With HSE06-D3(BJ) on r2SCAN+rVV10 geometries, we obtain for an individual Cl atom on a suspended, defect-free hexagonal bilayer SiO2 membrane (remark: r2SCAN+rVV10 missed the one such barrier measured; partly strain, at r2SCAN+rVV10's lattice constant) an energy of the penetration transition state with respect to the isolated atom of 0.63 eV and an energy relative to ½ Cl2 (at the transition state for passing through) of 1.95 eV. With r²SCAN, we obtain for MoSi2 (I4/mmm) (C11b structure, in shear on (001) along [110], other stresses relaxed) a deformation energy (21% strain in shear) of 349.4 meV/atom, a deformation energy (24.5% strain in shear) of 455.1 meV/atom, a deformation energy (26.2% strain in shear) of 508.3 meV/atom and a deformation energy (28% strain in shear) of 566.1 meV/atom. With LAK, we obtain for B19 MoIr (Pmma) (r2SCAN structure, axes b < a < c) an average Fermi velocity of 6.79 ×10⁵ m/s. Calculations on a neutral He atom interacting with a neutral Se atom in vacuum (lowest-lying state found, central collision (b = 0), energy in the centre-of-mass frame) with scalar-relativistic ωB97M-V (remark: not checked against measurements) yield a turning-point distance for a collision energy of 1000 eV of 0.2337 angstrom and a turning-point distance for a collision energy of 3000 eV of 0.1336 angstrom. Calculations on the P_Se defect in α-GeSe with HSE06 yield a P–Ge nearest-neighbour bond length for charge -1 of 2.41 angstrom and a distance of the P atom from the lattice site, charge -1 of 0.13 angstrom. Calculations on interstitial O2 in a-InGaZnO with In:Ga:Zn = 3:2:1 (void-adjacent site where it sits as triplet O2 in charge state 0, one O not bonded to any metal, the other bonded to In at 2.39 Å) with HSE06 (relaxed in HSE06) (remark: a learned potential made the glass; not checked against measurements, and a related check on crystals missed; one site in one model) yield a transition level ε(-2/0) measured down from the CBM of 0.82 eV, a transition level ε(-1/0) measured down from the CBM of 0.95 eV and a transition level ε(-2/-1) measured down from the CBM of 0.68 eV. Calculations on the reaction N-H* + MoO2Cl2 → N-MoO2Cl* + HCl at a full inhibitor layer of trichloro(propyl)silane (bound by Si(nPr)Cl3 + H* → SiC3H7Cl2* + HCl; 2.6 per nm²), less one molecule per cell, on a-Si3N4 surface bearing 4.3 NH2 groups and 4.3 NH groups per nm² (1.16 nm² supercell, gas pressure 10 Pa) with transition-state theory on rev-vdW-DF2//r2SCAN+rVV10 (remark: not checked against measurements; from a constrained structure, not a true saddle; its edge-sharing tetrahedra may be unusually reactive; one patch of a glass that a learned potential made; the slab has a lower form; with estimated vibrations) yield a log10 of the net rate per site in s⁻¹ at 250 °C, ignoring competing reactions of -6.2, a log10 of the net rate per site in s⁻¹ at 400 °C, ignoring competing reactions of -4.9 and a log10 of the net rate per site in s⁻¹ at 550 °C, ignoring competing reactions of -4.0. Calculations on the first transition state in the aqueous cleavage of the Si-O bond of Si(CH3)(OH)2-OSi(OH)3 (a cluster model of a low-k organosilicate) by acid hydrolysis with H3O⁺ (3 further explicit waters, etchant at 1 mol/L, associative path; at this point: Si-O forms and H transfer) with B3LYP-D4/C-PCM yield a d(Si–O) for the bond to the leaving group of 1.813 angstrom, an imaginary-mode frequency νi (magnitude) of 478 cm^-1, a bond-forming Si–O distance of 2.062 angstrom and an angle of the bond being formed to the leaving-group bond of 174 °. With r2SCAN+rVV10, we obtain for a free-standing (100) slab of antipolar orthorhombic (Pbca) HfO2 with 6 cation layers (indexing cell 10.0 Å × 5.2 Å × 5.0 Å, HCl uptake of 2 per 26 Å² per side) (remark: not checked against measurements) a cation sublattice layer spacing L1–L2 (L1 at the surface, both faces averaged) of 2.287 angstrom, a cation sublattice layer spacing L2–L3 (L1 at the surface, both faces averaged) of 2.685 angstrom and a cation sublattice layer spacing L3–L4 (L1 at the surface, both faces averaged) of 2.299 angstrom. Calculations on Si migration by the vacancy mechanism in Ta2C (P-3m1) (on Ta's site, paired with a vacancy of Ta, rich limits set by the pure elements or spontaneous vacancies, ignoring other compounds) with r²SCAN (remark: this method missed its lab check; diffusion in real samples may be far faster) yield an Ea for diffusion, equilibrium cv, Ta-rich of 8.04 eV and an Ea for diffusion, equilibrium cv, C-rich of 6.94 eV. With r2SCAN+rVV10, we obtain for an inhibitor layer of (dimethylamino)trimethylsilane (bound by SiMe3(NMe2) + H* → SiC3H9* + C2H7N) on disordered RuO2 layer on Ru(0001), with 3.8 OH per nm² (a model of ruthenium's native oxide) (1.57 nm² cell, 0.6 molecules per nm²) (remark: one patch of a glass that a learned potential made) a mean Si-O bond length to the surface of 1.68 angstrom, a mean fragment charge (Bader) for the largest adsorbed piece of a molecule of 0.90 e and a change in cell dipole moment relative to the uninhibited surface, positive with the positive end outward of 0.18 e Å. With PBEsol, we obtain for HfO2 in the polar orthorhombic Pca2₁ phase with Al on 12.5% of the cation sublattice, layered by filling adjacent cation planes ⊥ b in turn, and charge-compensating vacancies on 3.12% of O sites (no applied stress, Hf28Al4O62 model cell, single-domain crystal, axis convention: 1 the longest axis, 3 parallel to P on the fluorite-referenced branch) (remark: not checked against measurements) an e33 of -1.43 C/m2, an e31 of -1.33 C/m2, an e32 of -1.24 C/m2, an e15 of -0.33 C/m2 and an e24 of 0.50 C/m2. With HSE06, we obtain for H interstitial in amorphous InGaZnO4 (cooling rate 3 K/ps) (averaged over samples, EF at the CBM, relative to ½H2) (remark: a learned potential made the glass; the activation energy is too high, to judge by measurements) an E_f + Em (lowest formation energy, long-range migration barrier), q = +1 of 0.36 eV. With r2SCAN+rVV10, we obtain for the band of the O-H stretch of OH bonded to Si (2 modes per cell) at the reacting site before the step O-H* + RuCp2 → O-Ru(C5H5)* + CpH on α-cristobalite SiO2(101) with 4.9 single silanols per nm² (1.6 nm² cell) (remark: such values missed their lab check in r2SCAN+rVV10) an intensity-weighted mean harmonic frequency of 3773 cm^-1, an anharmonic vibrational frequency in the Morse approximation of 3582 cm^-1 and an ω_harm (D in place of H) of 2747 cm^-1. Calculations on the gas-phase reaction CH3CH2NHCH3 → CH3NH2 + C2H4 with r2SCAN+rVV10//PBE0-D3(BJ) (remark: not checked against measurements) yield an enthalpy of reaction at 298 K of 88.8 kJ/mol. Calculations on an O-vacancy defect in an electrode/orthorhombic Hf0.5Zr0.5O2/electrode sandwich (both electrodes TiN(111), extra O: 5.6 atoms nm⁻²) (6.3×10¹³ defects/cm² in orthorhombic Hf0.5Zr0.5O2, on sites bonded to 2 Hf and 2 Zr, 8.9 Å from the electrode's outermost atomic layer at interface 1) with r²SCAN (remark: one site in one model; the oxide holds a little charge at the Fermi level) yield a defect charge state q at the Fermi level of the electrode of 0.00 e. With ωB97X-D3(BJ), we obtain for the vapor-phase conversion of RhH(CO)3 into RhH2(NH2)(CO)3 via NH3 oxidative addition a Rh partial charge in the first reactant (Hirshfeld scheme) of 0.07 e, a reacting N-H bond distance in reactant 2 of 1.01 angstrom, a MBO of the reacting N–H bond in reactant 2 of 1.00 and a Hirshfeld charge on N in the second reactant of -0.33 e. Calculations on oxygen vacancy in amorphous mixed In–Ga oxide, metal ratio In:Ga = 3:1 (180-atom model no. 5) with HSE06 + transition-state theory with r2SCAN prefactors (remark: a learned potential made the glass; not checked against measurements; corrected for the glass's own relaxation) yield an Ea(D) of the defect (q = +2, 100–400 °C) of 1.55 eV and an Arrhenius pre-exponential of the diffusivity as log10(D0 in cm²/s), q = +2, T = 100–400 °C of -0.9. With PBEsol on r2SCAN geometries, we obtain for one impact of a neutral 30 eV Ar atom on graphite(0001) slab (incident along the normal, aimed at a point 0.1 Å from the highest C atom, on a line that passes 0.10 Å from C at the top and 1.36 Å from C at the top, slab at 0 K, at the moment of the greatest force on the projectile) (remark: not checked against measurements; one trajectory, not a mean) a potential energy V (zero for the slab at rest with the projectile far away) of 14.46 eV. With rev-vdW-DF2, we obtain for solid Ru(C12H13)(C5H5) (C12H13 has SMILES C1=CC(CCc2ccc[cH-]2)=CC1) (hypothetical molecular solid isotypic with the iron analogue, ordered approximant of a disordered crystal, P21/c, Z(primitive) = 4) an average Ru-C bond distance of 2.188 angstrom, a shortest intermolecular C···H distance of 2.71 angstrom, a closest intermolecular H···H contact of 2.18 angstrom, a closest intermolecular C···C contact of 3.54 angstrom and a shortest intermolecular Ru···C distance of 4.11 angstrom. Calculations on SiCl2CH3 on Si-terminated NbSi2(10-12) with rev-vdW-DF2 (remark: this method missed its lab check) yield a ΔEf [CH4(g)/SiH4(g)/HCl(g)/H2(g) reference] of -2.28 eV. With r2SCAN+rVV10, we obtain for the etch step (*Si)2SiBr2 + HBr(g) → (*Si)SiBr3 + *SiH (HBr breaking the Si-Si back bond; once the site has reacted with 1 HBr) on Si(100)(2×1) with two H atoms per dimer (one on each Si) (1.18 nm² slab model) (remark: its k-points omit Γ, so the gap may be too wide) a highest occupied orbital energy of the initial slab on the absolute vacuum scale of -5.41 eV and an energy of the lowest unoccupied state of the initial slab, referenced to vacuum of -3.68 eV. With r2SCAN+rVV10, we obtain for a C atom (bonded to 2 H, C and S) of intact adsorbed HexSH on bare, unpassivated (100) TiN (adsorbate coverage of 0.86 per nm²) a C-H bond distance of 1.09 angstrom, a C-C bond distance of 1.52 angstrom, a C-S bond distance of 1.83 angstrom and a Δz above the uppermost heavy atom of the adsorbate-free surface of 3.2 angstrom. Calculations on gaseous Pb(OH)4 (name: tetrahydroxolead) with CCSD(T)//ωB97X-D3(BJ) (remark: not checked against measurements) yield a vertical IP of 11.28 eV, an adiabatic ionisation energy of 10.38 eV, a vertical EA of 1.34 eV, an adiabatic electron affinity (EA_a) of 2.14 eV and an anion vertical electron detachment energy (VEDE) of 3.29 eV. Calculations on the gas-phase dissociative electron attachment e⁻ + Ga(EtCp)Me2 → Ga(EtCp)Me + CH3⁻ with B2GP-PLYP-D3(BJ)//ωB97X-D3(BJ) (remark: not checked against measurements) yield a reaction threshold energy from thermochemistry at 0 K of 3.16 eV. With ωB97M-V//r2SCAN+rVV10, we obtain for the reaction Si2H6 → SiH2(SiH3)* + H* (opening one of the surface's Si-Ge bonds) on Si0.5Ge0.5(100)-2×1 surface with one chlorine atom bonded to each end of every dimer (slab cell with a surface area of 1.22 nm²) (remark: not checked against measurements; one random arrangement of the alloy) an adsorbed-product state energy with respect to the isolated reactants (with annealing of the surface) of 0.09 eV. Calculations on an O atom (bonded to 2 In and 2 Ga; 3.38 Å from the defect) at an O vacancy (charge 0; the missing O was bonded to 1 In and 3 Ga; nearest metals In at 1.8 Å, Ga at 1.9 Å, Ga at 2.3 Å, Ga at 2.3 Å and Ga at 3.2 Å) in amorphous In-Ga mixed oxide with a molar In-to-Ga ratio of 1:2 with r²SCAN (remark: such values missed their lab check; a learned potential made the glass) yield a C_Q(¹⁷O) of 3.81 MHz and an electric field gradient asymmetry parameter of 0.42. Calculations on aqueous [TiO(NO3)(OH)(H2O)3] (octahedral, singlet, ligand bound by 1 O; ligand, in any protonation state: nitrate) with ωB97M-V/SMD//B3LYP-D4 with 12 explicit outer waters yield a total intrinsic atomic orbital (IAO) charge on the outer waters of 0.19 e. With B2GP-PLYP-D3(BJ)//ωB97X-D3(BJ), we obtain for the gas-phase dissociation Ni(CO)3(PMe3) → Ni(CO)3 + PMe3 (remark: not checked against measurements) a bond dissociation energy at 0 K of 2.03 eV. With RPBE ΔSCF on r2SCAN+rVV10 geometries, we obtain for a C atom (bonded to 2 H and 2 C) of gaseous propane (C3H8) (in the isolated-molecule limit) a C 1s binding energy (referenced to the vacuum level, calibrated to one measured line) of 290.64 eV and a XPS chemical shift of C 1s vs. C bonded to 4 H in CH4(g) of -0.20 eV. With RPBE, we obtain for the asymmetric 52.2° grain boundary (3 -4 0)/(2 -11 10) (Σ75) in bcc W (remark: not checked against measurements) a grain-boundary energy γGB of 2.36 J m-2. Calculations on H_i–C_Si in 4H-SiC (4H polytype, charge +1, Cs symmetry, local vibrational mode: the highest of 6, mainly a stretch of C-H) with RPBE at r2SCAN's lattice yield a harmonic vibrational frequency (96-site supercell, single k-point) of 2922 cm^-1.